Calculated properties

C_O-H complex near the a-SiO2/a-InGaZnO4 interface, in the amorphous InGaZnO4, 6.4 Å away from interface 2 by DFT-HSE06 (remark: one site in one model; a metastable level; includes a wider rearrangement of the stack; an unsure charge correction; its depth differs with its charge; this method missed its lab check) → E_t − E_v (+4/+3), a-InGaZnO4 1.33 eV